Simulation summary

crystal & space group & case & functional & remark & result \\
\hline
hydrogen-covered silicon (001)-2×1 surface with its in-plane lattice parameter changed by +3.0% & - & neutral In atom on Si's site, 2.51 nm² supercell & HSE06-D3(BJ)//r2SCAN+rVV10 & r2SCAN+rVV10 missed its lab check; its electronic state is in doubt & E$_{seg}$, 9th → 1st (outermost) layer (negative if favorable) 0.15 eV; E$_{seg}$(9→3), inter-row site, negative = favourable -0.28 eV; energy change on moving the atom from the ninth to the fourth layer, between dimer rows -0.13 eV \\
low-density non-crystalline InGaZnO$_{4}$ (mass density 4.75 g/cm³) & - & Zn atom (neighbours O at 1.89, 2.08, 2.10 and 2.13 Å; nearest metal Zn at 3.02 Å; 4.87 Å from the defect) at an O vacancy (charge +1; the missing O was bonded to 2 In and 1 Zn; nearest metals In at 2.0 Å, In at 2.5 Å, Zn at 2.7 Å, Ga at 3.3 Å and In at 3.6 Å) & HSE06 on r2SCAN geometries & a learned potential made the glass; this form is never the stable one in HSE06 & s-orbital spin population in the atom's PAW sphere 0.002 electrons; p-orbital spin population in the atom's PAW sphere 0.002 electrons; n$_{d}$↑ − n$_{d}$↓ in the atom's PAW sphere 0.001 electrons \\
monoclinic ZrO2 & P21/c & S on O's site, on the O site with 3 Zr neighbours at a mean 2.09 Å, net spin 1 μB at charge +5 and 0 μB at charge +4, in a metastable form at charge +4 & DD-r2SCAN & it has rearranged away from the named sites; one charge is never the lowest (negative U); an unsure charge correction; such values missed their lab check & E(q = +5, R$_{eq}$ of q = +4) − E(q = +5, R$_{eq}$ of q = +5) 1.13 eV; HR factor, q = +5, starting at the q = +4 geometry 27; 1D effective phonon energy ħΩ, charge +5, +5/+4 CCD 36 meV; E(q = +4, R$_{eq}$ of q = +5) − E(q = +4, R$_{eq}$ of q = +4) 1.25 eV; HR factor, q = +4, starting at the q = +5 geometry 28; 1D effective phonon energy ħΩ, charge +4, +5/+4 CCD 40 meV \\
amorphous HfO$_{2}$ surface with OH at an areal density of 6.7 nm⁻² & - & surface Hf atom (bonded to 6 O, and to F of the adsorbate; 3.2 Å below the adsorbate-free surface's top heavy atom; one of 2 alike) beside intact adsorbed HfF4, adsorbed at an areal density of 0.84/nm² & r2SCAN on r2SCAN+rVV10 geometries & one small patch, and a learned potential made the glass & net Bader charge of the hafnium atom in the ground state 2.65 e; net Bader charge of the core-ionized hafnium atom, core-hole charge included 2.80 e \\
densified form of amorphous SiO$_{2}$ & - & one H2O molecule, one amorphous cell, at its Si10O10 ring bottleneck, nearest atom 2.01 Å from the center in the gas-free matrix, minimum penetrant–matrix distance H–O 1.87 Å & PBE0-D3(BJ) on r2SCAN+rVV10 geometries & not checked against measurements; the glass is a bond-switching model; a lower path may be missing & bottleneck energy of the easiest permeation path through the glass, relative to the permeant in vacuum 0.61 eV; diffusion barrier (highest point on the lowest-barrier path through the glass, relative to the lowest-energy site) 1.10 eV \\
amorphous TiSi2O6 & - & reaction Ti-O + H2O → Ti-OH + H-O of one molecule with one Ti-O bond, at one 2.18 Å bond picked for a low transition state and for a low product, with the attacked Ti bonded to 6 O, and the leaving O to 3 Ti at angles of 92° and 98° to the bond & r2SCAN+rVV10 & not checked against measurements; a learned potential made the glass; other bonds change too; the search is unsure in glasses with a metal & energy of the unreacted molecule adjacent to the bond vs. the isolated molecule and guest-free glass -1.10 eV \\
perovskite SrTiO$_{3}$ with 1 Al substituting for Ti and 1 H interstitial per 4 formula units & - & most stable configuration found, fully relaxed, P1 symmetry, pseudocubic a ≤ b ≤ c & r2SCAN+rVV10 & not checked against measurements & length of lattice vector a 3.851 Å; b-axis length 3.902 Å; lattice parameter c 3.913 Å; V per formula unit 58.78 Å3; avg. ∠M–X–M (X = anion linking MX₆ octahedra) 171.7 degrees; maximum deviation of the cell angles from 90° 0.7 degrees \\
HF$_{2}$⁻ pathway for Si–O cleavage of the SiO_xN_y model cluster Si(NHSiH$_{3}$)$_{2}$(OH)-OSiH$_{3}$ in water & - & 3 extra explicit H2O, [etchant] = 1 M, associative pathway & B3LYP-D4/C-PCM & this method missed its lab check & rise in G at 25 °C evaluated between the same two points as the ωB97M-V barrier 69.9 kJ mol⁻¹ \\
neutral hydrolysis of the Si-O bond in the silicon oxynitride cluster model Si(NH$_{2}$)$_{2}$(OH)-OSiH$_{3}$ in water & - & neat H₂O, associative path, 3 added explicit H₂O & PBE0-D3(BJ)/SMD//B3LYP-D4 & this method missed its lab check & Gibbs free energy change for forming the third intermediate (adduct) from the isolated reactants at 25 °C -21.4 kJ mol⁻¹; free energy of the Si–O bond-breaking transition state TS4 relative to the isolated reactants at 25 °C 31.9 kJ mol⁻¹; relative Gibbs energy of the post-reaction complex (25 °C, separated reactants as zero) -25.7 kJ mol⁻¹ \\
interstitial H in amorphous In-Ga oxide (In:Ga = 1:5) & - & - & r2SCAN meta-GGA & a learned potential made the glass; not checked against measurements; in r2SCAN it would probably ionise first at some sites & std. dev. of the lowest single-hop energy barrier over sites, H migration among metal sites, charge state -1 0.32 eV \\
surface reaction CH$_{3}$CH$_{2}$OH_ads → CH$_{2}$CH$_{2}$OH_ads + H_ads on Mo(110) with 5.3 × 10¹⁴ cm⁻² of preadsorbed Br & - & supercell area of 1.12 nm² & harmonic transition-state theory on RPBE//rev-vdW-DF2 & the layer rearranges into a higher form than its reference, and a lower one may exist & log10 of the forward rate constant in s⁻¹ at 200 °C -2.7; log10 of the forward rate constant in s⁻¹ at 300 °C -0.2; log10 of the forward rate constant in s⁻¹ at 400 °C 1.5; log10 of the backward rate constant in site⁻¹ s⁻¹ at 300 °C and unit coverages 5.1 \\
pristine Ru(0001) & - & reaction Ru(tmm)(CO)3 → Ru(tmm)(CO)2* + CO* (Ru(tmm)(CO)3 = tricarbonyl(trimethylenemethane)ruthenium) at a full inhibitor layer of HCOOH (bound by HCOOH → CHO2* + ½ H2; 7.6 per nm²), 1.57 nm² supercell, gas pressure 10 Pa & transition-state theory on r2SCAN+rVV10 & not checked against measurements; the inhibitors move aside, over an unknown barrier; with estimated vibrations & Arrhenius activation energy E$_{a}$ with the adsorbed state as initial state, T = 250 °C 2.22 eV; base-10 logarithm of the Arrhenius A factor for reaction from the adsorbed precursor state in s⁻¹ at 250 °C 12.5; log10[k(250 °C)/s⁻¹] for the adsorbed precursor state reacting -9.0; log k$_{b}$ (base 10, backward reaction, s⁻¹) at 250 °C -4.2; log10 of the reactive sticking coefficient at 250 °C -21.7 \\